CsRbZn2P2(11-20) surface [P-3m1, trigonal], d_slab = 10.2 Å | DFT (LDA) | electron affinity: 2.52 eV
Y2IrPd3Ga4 [P-4m2], Zn substituting for Ga (site 2 of 3), 1 in 12 | DFT-PBEsol (remark: doubtful: it relaxed to a cell whose proportions differ from the given one's by over 8%) | substitution energy: 0.40 eV
In4GaAs3Sb2(010) surface [Cm, monoclinic], d_slab = 4.4 Å | DFT-r2SCAN | calculated band gap: 1.58 eV
GaAl2PSb2 [Cm, monoclinic] | HISS+SOC (remark: doubtful: the k-points may have missed a band edge, or a crossing of bands) | calculated widest gap near the Fermi level: 1.465 eV | calculated gap between filled and empty levels: 1.465 eV
Rb2SrZn2S4 [C2/m] | DFT-r2SCAN | mean distance from S to its nearest neighbour: 2.343 Å
PtCu2Al(010) surface [C2/m, monoclinic], d_slab = 6.9 Å | DFT-PBEsol | surface energy: 2.06 J/m²
Ti2Au [I4/mmm], (001) surface, 22.3 Å film | r2SCAN+rVV10 | work function: 4.27 eV
ZrSiGe [Pm, monoclinic] | DFT (LDA) (remark: doubtful: it includes the strain energy of another functional's geometry) | energy of mixing from ZrSi2 and ZrGe2 in the Cmcm structure: 15.85 meV/atom
ScInN2(010) surface [Pmma, orthorhombic], d_slab = 8.1 Å | SCAN+rVV10 (remark: doubtful: it includes the strain energy of another functional's geometry) | surface energy: 2.44 J/m²
CaLa4Y [P4/mmm], (101) surface, 10.7 Å film | DFT-r2SCAN | calculated band gap: 0.00 eV
Tl3InTe2 [Cm] | PET-OMAD-S (machine-learned potential) | bulk modulus: 22 GPa
Y3C2(11-20) surface [R-3m, rhombohedral], d_slab = 7.2 Å | vdW-DF3-opt2 (remark: doubtful: it includes the strain energy of another functional's geometry) | surface energy: 1.50 J/m²
TaWN(100) surface [P4/nmm, tetragonal], d_slab = 4.6 Å | r2SCAN+SOC | work function: 4.15 eV
MoNi2 [P6/mmm, hexagonal] | DFT-PBEsol | lattice constant a: 4.049 Å | lattice constant c: 2.504 Å
BiGaO3 [P21/c, monoclinic] | SevenNet-0 (machine-learned potential) (remark: without LO-TO splitting) | highest zone-center phonon: 582 cm⁻¹
KMgSbBr4Cl2 [C2, monoclinic] | DFT-PBEsol | mean electronic relative permittivity: 3.548 | long-wavelength refractive index (mean over directions): 1.884
NbNi4Al5 [P4/mmm], (110) surface, 8.1 Å film | DFT-HSE06 | calculated band gap: 0.00 eV
Fe8N, (101) film, about 8 Å thick, with Mn for the outermost Fe | DFT-PBEsol | mean distance to the nearest neighbour: 1.995 Å | height between the outermost atoms: 7.008 Å | distance from a replaced site to the nearest atom of the rest of the film: 1.830 Å
CaYCuTe3(010) surface [P21/m, monoclinic], d_slab = 8.4 Å | DFT (LDA) (remark: doubtful: it includes the strain energy of another functional's geometry) | surface energy: 0.70 J/m²
Fe2Ge [P-62m, hexagonal], aluminum on the iron site (12-fold site), sublattice concentration 1/18 | r2SCAN+rVV10 (remark: doubtful: the cells may differ in a second way, such as a distortion that only some of them made, so their differences needn't come from the stated change) | density of states within about 0.4 eV of the Fermi level: 0.554 states/eV per atom | spin polarisation near the Fermi level: -39.83 % | net spin moment of the cell: 36.95 μB | largest spin moment on one atom: 2.713 μB
W2S2SeTe [P3m1, trigonal], iodine on the tellurium site (site 2 of 2), sublattice concentration 1/6 | DFT (LDA) (remark: doubtful) | net spin moment of the cell: 0.000 μB | largest spin moment on one atom: 0.000 μB
Al2O3 [P21/c], (001) surface, 7.5 Å film | DFT-HSE06 | calculated smallest direct gap: 4.641 eV; vs measured: bulk Al2O3 (α, R-3c): band gap 8.8 eV (direct)
TiNiSi2, (100) film, about 11 Å thick, orientation given in the ordered crystal's axes, with tantalum in place of the outermost titanium | DFT-HSE06 | work function: 4.61 eV
Cd4PbSn3S8 [Pmm2, orthorhombic] | PET-OMat-S (machine-learned potential) | volume: 23.2 Å³ per atom